Calculated properties

BaS3 (P2_12_12, no. 18) / r2SCAN+rVV10 and r2SCAN / largest shear thickness coupling k2 0.2 % / largest clamped film e31f 0.07 C/m² / largest harvesting figure 0.06 GPa
half-Heusler NbIrSn / r2SCAN / largest shear thickness coupling k2 4.4 % / largest clamped film e31f 1.16 C/m² / largest harvesting figure 5.0 GPa
RbCu2TaTe4 (Ama2, no. 40) / r2SCAN+rVV10 and r2SCAN / largest shear thickness coupling k2 1.1 % / largest clamped film e31f 0.12 C/m² / largest harvesting figure 0.16 GPa
Al2Se2S (Imm2, no. 44) / r2SCAN+rVV10 and r2SCAN / largest shear thickness coupling k2 4.7 % / largest clamped film e31f 0.24 C/m² / largest harvesting figure 0.9 GPa
TeSe2 (C2) / r2SCAN+rVV10 and r2SCAN / largest shear thickness coupling k2 38.3 % / largest clamped film e31f 1.35 C/m² / largest harvesting figure 9.3 GPa
W3MoSe4S4 (P3m1, no. 156) / r2SCAN+rVV10 and r2SCAN / largest shear thickness coupling k2 0.0 % / largest clamped film e31f 0.06 C/m² / largest harvesting figure 0.02 GPa
Ge2B2O5 (P1, no. 1) / r2SCAN / largest shear thickness coupling k2 5.5 % / largest clamped film e31f 0.56 C/m² / largest harvesting figure 3.3 GPa
GaPOS3 (P1, no. 1) / r2SCAN / largest shear thickness coupling k2 1.9 % / largest clamped film e31f 0.26 C/m² / largest harvesting figure 0.89 GPa